Computed values

## triclinic FeTi(PO4)2 in P1
HSE06 results
calculated Eg: 0.98 eV

## monoclinic Rb2CePaSe4 in P2/m
r²SCAN+rVV10 results
DOS at EF: 0.39 per eV per atom